Calculated properties

Compound; Symmetry; Method; Result
P4S6; P21/m; r2SCAN+rVV10 shifted to the HSE06 gap; "static refractive index n(0) 2.44; high-frequency dielectric constant 5.96; refractive index at 589 nm 2.60; long-wavelength birefringence 0.346; birefringence at 589 nm 0.422; constringence 11"
K2TeClF5; P21/c; r2SCAN shifted to the HSE06 gap; "static refractive index n(0) 1.55; high-frequency dielectric constant 2.39; refractive index at 589 nm 1.56; long-wavelength birefringence 0.073; birefringence at 589 nm 0.081; constringence 45"
KCoFeP2O8; P21/c; r2SCAN+U shifted to the HSE06 gap; "static refractive index n(0) 1.71; high-frequency dielectric constant 2.94; refractive index at 589 nm 1.75; long-wavelength birefringence 0.034; birefringence at 589 nm 0.045; constringence 24"
SrTbAuTe3; Cmcm; r2SCAN+rVV10 shifted to the HSE06 gap; "static refractive index n(0) 3.03; high-frequency dielectric constant 9.17; refractive index at 589 nm 3.51; long-wavelength birefringence 0.039; birefringence at 589 nm 0.115; threshold energy for direct absorption of 1 per micrometer 1.55 eV"
Nd3TbP4O16; Cm; r2SCAN shifted to the HSE06 gap; "static refractive index n(0) 1.74; high-frequency dielectric constant 3.02; refractive index at 589 nm 1.75; long-wavelength birefringence 0.084; birefringence at 589 nm 0.087; constringence 68"
K2H2Se; C2/c; r2SCAN shifted to the HSE06 gap; "static refractive index n(0) 1.82; high-frequency dielectric constant 3.29; refractive index at 589 nm 1.89; long-wavelength birefringence 0.049; birefringence at 589 nm 0.062; constringence 16"
SnTiKCl6; C2/c; r2SCAN+U+rVV10 shifted to the HSE06 gap; "static refractive index n(0) 1.87; high-frequency dielectric constant 3.50; refractive index at 589 nm 1.96; long-wavelength birefringence 0.139; birefringence at 589 nm 0.212; threshold energy for direct absorption of 1 per micrometer 2.58 eV"
Ag3Sm2RbSe5; Cmcm; r2SCAN+rVV10 shifted to the HSE06 gap; "static refractive index n(0) 2.66; high-frequency dielectric constant 7.06; refractive index at 589 nm 2.99; long-wavelength birefringence 0.125; birefringence at 589 nm 0.173; threshold energy for direct absorption of 1 per micrometer 2.22 eV"
CsSrGaS3; Cmcm; r2SCAN+rVV10 shifted to the HSE06 gap; "static refractive index n(0) 2.02; high-frequency dielectric constant 4.08; refractive index at 589 nm 2.10; long-wavelength birefringence 0.047; birefringence at 589 nm 0.063; constringence 17"
C20H18N2O2S2; P-1; r2SCAN+rVV10 shifted to the HSE06 gap; "static refractive index n(0) 2.04; high-frequency dielectric constant 4.16; refractive index at 589 nm 2.34; long-wavelength birefringence 0.539; birefringence at 589 nm 0.698; threshold energy for direct absorption of 1 per micrometer 1.97 eV"
Rb3CeAc3O8; R-3m; r2SCAN shifted to the HSE06 gap + SOC; "static refractive index n(0) 1.79; high-frequency dielectric constant 3.20; refractive index at 589 nm 1.82; long-wavelength birefringence 0.103; birefringence at 589 nm 0.115; constringence 35"
PdS2O7; P21/c; r2SCAN shifted to the HSE06 gap; "static refractive index n(0) 1.79; high-frequency dielectric constant 3.20; refractive index at 589 nm 1.84; long-wavelength birefringence 0.156; birefringence at 589 nm 0.191; constringence 17"
Ba2P7Br; P21/m; r2SCAN+rVV10 shifted to the HSE06 gap; "static refractive index n(0) 2.65; high-frequency dielectric constant 7.00; refractive index at 589 nm 2.89; long-wavelength birefringence 0.043; birefringence at 589 nm 0.088; threshold energy for direct absorption of 1 per micrometer 2.66 eV"
HfCsCl5; Immm; r2SCAN+rVV10 shifted to the HSE06 gap; "static refractive index n(0) 1.80; high-frequency dielectric constant 3.23; refractive index at 589 nm 1.84; long-wavelength birefringence 0.062; birefringence at 589 nm 0.068; constringence 28"
Sr2CmO4; Pbam; r2SCAN shifted to the HSE06 gap; "static refractive index n(0) 2.10; high-frequency dielectric constant 4.40; refractive index at 589 nm 2.36; long-wavelength birefringence 0.227; birefringence at 589 nm 0.443; threshold energy for direct absorption of 1 per micrometer 1.93 eV"
ScMnAsO; P4/nmm; r2SCAN shifted to the HSE06 gap; "static refractive index n(0) 3.31; high-frequency dielectric constant 11.0; refractive index at 589 nm 4.26; long-wavelength birefringence 0.282; birefringence at 589 nm 0.101; threshold energy for direct absorption of 1 per micrometer 1.56 eV"
KHgI; P4/nmm; r2SCAN+rVV10 shifted to the HSE06 gap; "static refractive index n(0) 2.26; high-frequency dielectric constant 5.11; refractive index at 589 nm 2.56; long-wavelength birefringence 0.152; birefringence at 589 nm 0.346; threshold energy for direct absorption of 1 per micrometer 2.58 eV"
C9H9F3N4O4; P-1; r2SCAN+rVV10 shifted to the HSE06 gap; "static refractive index n(0) 1.68; high-frequency dielectric constant 2.81; refractive index at 589 nm 1.71; long-wavelength birefringence 0.334; birefringence at 589 nm 0.377; constringence 26"
ZnCuF5; P21/c; r2SCAN shifted to the HSE06 gap; "static refractive index n(0) 1.80; high-frequency dielectric constant 3.25; refractive index at 589 nm 1.90; long-wavelength birefringence 0.045; birefringence at 589 nm 0.057; constringence 10"
PrNdN2; R-3m; r2SCAN shifted to the HSE06 gap; "static refractive index n(0) 3.87; high-frequency dielectric constant 15.0; refractive index at 589 nm 2.66; long-wavelength birefringence 0.006; birefringence at 589 nm 0.002; threshold energy for direct absorption of 1 per micrometer 0.67 eV"
IrICl2; P-1; r2SCAN+rVV10 shifted to the HSE06 gap; "static refractive index n(0) 2.37; high-frequency dielectric constant 5.64; refractive index at 589 nm 2.54; long-wavelength birefringence 0.310; birefringence at 589 nm 0.392; threshold energy for direct absorption of 1 per micrometer 2.80 eV"
Sr5Mn2N6; C2/c; r2SCAN shifted to the HSE06 gap; "static refractive index n(0) 2.58; high-frequency dielectric constant 6.68; refractive index at 589 nm 2.93; long-wavelength birefringence 0.118; birefringence at 589 nm 0.193; threshold energy for direct absorption of 1 per micrometer 1.61 eV"
Ru2SrBaO8; R-3; r2SCAN shifted to the HSE06 gap; "static refractive index n(0) 2.06; high-frequency dielectric constant 4.23; refractive index at 589 nm 2.16; long-wavelength birefringence 0.032; birefringence at 589 nm 0.022; threshold energy for direct absorption of 1 per micrometer 2.63 eV"
HgLuFrS3; Cmcm; r2SCAN+rVV10 shifted to the HSE06 gap; "static refractive index n(0) 2.30; high-frequency dielectric constant 5.31; refractive index at 589 nm 2.43; long-wavelength birefringence 0.197; birefringence at 589 nm 0.245; constringence 13"
AuLiSe; Fddd; r2SCAN shifted to the HSE06 gap; "static refractive index n(0) 2.56; high-frequency dielectric constant 6.54; refractive index at 589 nm 2.77; long-wavelength birefringence 0.030; birefringence at 589 nm 0.055; threshold energy for direct absorption of 1 per micrometer 2.75 eV"
PuCe3Sr4N8; R-3m; r2SCAN shifted to the HSE06 gap; "static refractive index n(0) 2.81; high-frequency dielectric constant 7.91; refractive index at 589 nm 3.22; long-wavelength birefringence 0.344; birefringence at 589 nm 0.607; threshold energy for direct absorption of 1 per micrometer 1.51 eV"
ZnVMoO4; C2/c; r2SCAN+U shifted to the HSE06 gap; "static refractive index n(0) 2.19; high-frequency dielectric constant 4.79; refractive index at 589 nm 2.30; long-wavelength birefringence 0.094; birefringence at 589 nm 0.146; threshold energy for direct absorption of 1 per micrometer 2.44 eV"
BaAl2Ge2O8; P21/c; r2SCAN shifted to the HSE06 gap; "static refractive index n(0) 1.61; high-frequency dielectric constant 2.60; refractive index at 589 nm 1.63; long-wavelength birefringence 0.011; birefringence at 589 nm 0.012; constringence 60"
LaKCs2Br6; P21/c; r2SCAN+rVV10 shifted to the HSE06 gap; "static refractive index n(0) 1.68; high-frequency dielectric constant 2.82; refractive index at 589 nm 1.71; long-wavelength birefringence 0.008; birefringence at 589 nm 0.009; constringence 37"
C26H28Cl2CuN4Se4; P-1; r2SCAN+rVV10 shifted to the HSE06 gap; "static refractive index n(0) 1.82; high-frequency dielectric constant 3.32; refractive index at 589 nm 1.87; long-wavelength birefringence 0.185; birefringence at 589 nm 0.204; constringence 23"
AgY3SiS7; P63; r2SCAN shifted to the HSE06 gap; "static refractive index n(0) 2.57; high-frequency dielectric constant 6.62; refractive index at 589 nm 2.72; long-wavelength birefringence 0.037; birefringence at 589 nm 0.051; constringence 14"
NiTlNaCl6; P-31c; r2SCAN+U+rVV10 shifted to the HSE06 gap; "static refractive index n(0) 1.90; high-frequency dielectric constant 3.62; refractive index at 589 nm 1.96; long-wavelength birefringence 0.057; birefringence at 589 nm 0.068; constringence 19"